First-principles data

Fe replacing Si in 4H-silicon carbide (4H polytype, charge 0, spin 2, on the hexagonal site of Si, about Cs symmetry, nucleus: C with 3 Si at 1.87 to 1.90 Å and 1 Fe at 1.98 Å, 1.98 Å from the atom with the most spin, mean of 2 alike) was studied in r²SCAN on HSE06 geometries (remark: in a test radical the isotropic part was over 25% off the all-electron value), where its isotropic ¹³C hyperfine coupling a equals -2.99 MHz and its axial ¹³C hyperfine coupling b (A∥ = a + 2b) equals -2.33 MHz.
Within RPBE on r²SCAN geometries, slip by 1/2[1-10] on (111) in Pt3Ti (Pm-3m) (between atomic planes 2.26 Å apart) (remark: not checked against measurements) is found to have a unstable stacking fault energy (relaxed only along the normal) of 707 mJ/m² and a fault energy after the whole slip (relaxed only along the normal) of 334 mJ/m².
Si segregant at the O-terminated Cu(111)/SiO2(0001) coincidence interface (SiO2 as α-quartz) (substitutional at the Cu site under greatest compression, 0.66 nm² per solute, 4:1 supercell matching, rotation 0°, in-plane strain in SiO2 of 2.8% and 2.8%) was studied in DFT (r2SCAN) (remark: not checked against measurements; an idealized interface, with no sites tried inside the SiO2), where its segregation energy from a substitutional site in bulk Cu (negative if bound) equals 0.06 eV.
the second transition state in the aqueous cleavage of the Si-O bond of Si(OH)F2-OSiH3 (a cluster model of SiO2) by water (helped by acetic acid) (3 further explicit waters, etchant at 1 mol/L, associative path; at this point: 2 H transfers) was studied in B3LYP-D4/C-PCM, where its Si-O distance (bond to the leaving group) equals 1.671 Å and its magnitude of the imaginary frequency equals 741 cm-1.
Within DFT (PBEsol), GaN (wurtzite), La content 41.7% of cation sites (zero stress, one Ga28La20N48 special quasirandom structure (SQS)) (remark: not checked against measurements) is found to have a longitudinal sound speed along c at open circuit of 5.36 km/s.
Se replacing Si in FeSi-type ruthenium monosilicide (P213) was studied in hybrid DFT (HSE06) (remark: an unsure finite-size correction; spin-orbit coupling matters here, and is left out; a less sure level; this method missed its lab check), where its transition level above valence band (+2/+1) equals 0.39 eV and its transition level below conduction band (+2/+1) equals 0.36 eV.
Within DFT-LDA, Hf-substituted wurtzite AlN (cation-site fraction 6.25%) with compensating cation vacancies (cation-site fraction 2.08%) (fully relaxed, single Al44Hf3N48 SQS, single domain) (remark: not checked against measurements) is found to have an elastic constant C11 of 359 GPa, an elastic constant C12 of 143 GPa, an elastic constant C13 of 115 GPa, an elastic constant C33 of 311 GPa and an elastic constant C44 of 105 GPa.
Ce-doped polar orthorhombic Hf0.5Zr0.5O2 (Pca2₁) with Ce on 6.25% of cation sites ((111)-oriented film at +3% epitaxial strain, biaxial, one Hf15Zr15Ce2O64 special quasirandom structure, uniform switching through the Pbcm phase, oxygen ions passing through the cation planes) was studied in r²SCAN+rVV10, where its mean travel of the anions relative to the cations equals 0.817 Å and its effective charge of an anion over its travel equals -2.05 e.